First-principles data

Compound, Space group, Functional, Mixing energy relative to In₂O₃ and Ga₂O₃ in the Pbcn structure [meV atom⁻¹]
GaInO₃, Pna2₁, DFT (PBE), 3.932